| formula | space group | system | method | remark | result |
|---|---|---|---|---|---|
| O₃PbTi | P4mm | +3.6% biaxial strain in the (001) plane, other dimensions held | DFT (LDA) | doubtful | lowest q = 0 optical phonon frequency ν_opt (minus sign if imaginary) -75.25 1/cm |
| ZrNb3 | P2/m | - | DFT-PBE | - | atomic volume 19 Å³ per atom |
| BiLiO₆W | Imma | - | DFT-r2SCAN | - | hole effective mass (harmonic mean over directions) 4.101 m_e |
| FeCoSi4 | R-3m | +1.2% uniaxial strain along [1-100] | vdW-DF | - | atomic volume 14 Å³ per atom |